Computed values

Calculations on TiAuIn$_2$ [P4/mmm, #123] with r2SCAN yield a volume per atom of 19.1 Å³/atom.